## SiO$_{2}$(101) (α-cristobalite, 4.9 single silanols/nm²), band of the O-H stretch of weakly hydrogen-bonded OH bonded to Si (one mode per cell) at the reacting site before the step O-SiMe3* + SiH2(NEt2)2 → O-SiH2(NEt2)* + SiMe3(NEt2) (earlier: SiMe3(NMe2) binds at O-H and loses NMe2 as HNMe2), lateral cell size 1.6 nm²
DFT (PBEsol) results
remark: not checked against measurements; rough, from few k-points
infrared intensity per cell, sum of the two in-plane polarizations: 510 km/mol

## β-Si$_{3}$N$_{4}$(0001) with 6.0 NH$_{2}$/nm² and 6.0 NH/nm², band of the wag of NH2 bonded to Si (one mode per cell) at the reacting site before the step N-Hf(NH2)(NMe2)2* + NH3 → N-Hf(NH2)2(NMe2)* + HNMe2 (earlier: Hf(NMe2)4 binds at N-H and loses NMe2 as HNMe2, then NH3 replaces the grafted group's NMe2 with NH2, releasing HNMe2), lateral cell size 1.5 nm²
DFT (PBEsol) results
remark: not checked against measurements; less sure, as it couples to atoms that were held
surface-normal component of the infrared intensity per cell: 12 km/mol

## (2×1) Ge(001) with H termination everywhere else, band of the rock of GeH3 bonded to Ge (4 modes per cell) at the reacting site after the step Ge2H6(g) → GeH3* + GeH3* (at the two atoms of one dimer (bare Ge and bare Ge)), lateral cell size 2.6 nm²
rev-vdW-DF2 results
remark: not checked against measurements; the product may have lower forms
surface-normal component of the infrared intensity per cell: 0.5 km/mol

## bare Ru(0001), band of the C-C stretch of CH3 bonded to C (the 3rd highest in wavenumber of 4 such; one mode per cell) at the reacting site after the step SiH3(NiPr2) → SiH3* + NiPr2*, 1.0 nm² cell
r2SCAN+rVV10 results
remark: not checked against measurements; the product may have lower forms
surface-normal component of the infrared intensity per cell: 0.0 km/mol

## iridium(111) carrying a quarter monolayer of oxygen in fcc hollows, (2×2), band of the bend of CH bonded to two C and Ru (mixed with the C-C stretch of CH bonded to two C and Ru; the 5th highest in wavenumber of 7 such; 7 modes per cell) at the reacting site after the step RuCp2 → C10H9Ru* + H* (RuCp2 dissociates at a C-H bond of a ring), lateral cell size 1.0 nm²
rev-vdW-DF2 results
remark: not checked against measurements; the product may have lower forms
surface-normal component of the infrared intensity per cell: 3.5 km/mol

## a-InGaZnO$_{4}$ with 6.9 surface OH sites per nm², band of the wag of CH2 bonded to C and Zn (mixed with the rock of CH3 bonded to C; one mode per cell) at the reacting site after the step O-H* + ZnEt2 → O-ZnEt* + C2H6, lateral cell size 1.2 nm²
rev-vdW-DF2 results
remark: not checked against measurements; one small patch, and a learned potential made the glass; the product may have lower forms
surface-normal component of the infrared intensity per cell: 21 km/mol

## H-terminated Si(110), band of the bend of GeH bonded to three Si (4 modes per cell) at the reacting site before the step H* + H* → H2(g) (at two top atoms that face each other across a trough (Ge-H and Ge-H)), lateral cell size 1.3 nm²
DFT (PBEsol) results
remark: not checked against measurements; rough, from few k-points
infrared intensity per cell, sum of the two in-plane polarizations: 970 km/mol

## hydroxylated monoclinic HfO2(-111), with 2.3 terminal OH and 2.3 bridging OH per nm², band of the bend of OH bonded to two Hf (the 2nd highest in wavenumber of 4 such; one mode per cell) at the reacting site before the step O-H* + O-MoO2Cl* → (O)2MoO2* + HCl (earlier: MoO2Cl2 binds at O-H and loses Cl as HCl), 1.3 nm² cell
r2SCAN+rVV10 results
remark: not checked against measurements; other bonds also changed, which the equation doesn't show
surface-normal component of the infrared intensity per cell: 10 km/mol

## Mo(110) (clean), band of the Mo-C stretch of C bonded to three Mo and O (one mode per cell) at the reacting site after the step CoCp(CO)2 → Co(C5H5)(CO)* + CO*, lateral cell size 1.1 nm²
r2SCAN+rVV10 results
remark: not checked against measurements; the product may have lower forms
surface-normal component of the infrared intensity per cell: 0.3 km/mol

## surface-hydroxylated α-Al$_{2}$O$_{3}$(0001) with both non-bridging (5.1 nm⁻²) and bridging (5.1 nm⁻²) OH, band of the bend of OH bonded to Al (one mode per cell), lateral cell size 1.4 nm²
DFT (PBEsol) results
remark: not checked against measurements
surface-normal component of the infrared intensity per cell: 500 km/mol

## W(110) (clean), band of the antisymmetric Mo-F stretch of F bonded to Mo and W (mixed with the W-F stretch of F bonded to Mo and W; 2 modes per cell) at the reacting site after the step MoF6 → MoF5* + F*, lateral cell size 1.1 nm²
rev-vdW-DF2 results
remark: not checked against measurements; the product may have lower forms
surface-normal component of the infrared intensity per cell: 1.0 km/mol

## hydroxylated monoclinic ZrO$_{2}$(-111) slab carrying 4.5 bridging OH groups per square nanometer, band of the Zr-O stretch of O bonded to Hf and Zr (mixed with the symmetric Hf-O stretch of O bonded to Hf and Zr; the higher in wavenumber of 2 such; one mode per cell) at the reacting site after the step O-H* + O-HfCl3* → (O)2HfCl2* + HCl (earlier: HfCl4 binds at O-H and loses Cl as HCl), lateral cell size 1.3 nm²
rev-vdW-DF2 results
remark: not checked against measurements; the product may have lower forms
surface-normal component of the infrared intensity per cell: 150 km/mol